Simulation summary

Crystal	Symmetry	Case	Functional	Calculated bandgap energy [eV]
Mg₂SnCdSe₄	C2/m, no. 12	+1.5% biaxial strain in the (010) plane	DFT-LDA	0.18
Cd2Pb3Sn3S8	Pmm2	+1% uniaxial strain along [100]	r2SCAN0	0.88
La2RhPdB2N2	C2	-	HSE06 hybrid DFT	0.00
CdCoC₄N₄Se₄	I4̄, no. 82	-	DFT (PBEsol)	0.89